| compound | case | method | remark | harmonic wavenumber [cm-1] | harmonic wavenumber with D in place of H [cm-1] |
|---|---|---|---|---|---|
| hydroxylated (101) face of α-cristobalite SiO2 with 4.9 OH nm⁻² present as single silanols | band of the Si-O stretch of OH bonded to Si (the lower in wavenumber of 2 such; one mode per cell) at the reacting site before the step O-Mo(NMe2)3* → O-MoH(NMe2)2* + MeN=CH2 (earlier: Mo(NMe2)4 binds at O-H and loses NMe2 as HNMe2), 1.6 nm² cell | r2SCAN+rVV10 | such values missed their lab check in r2SCAN+rVV10 | 908 | 909 |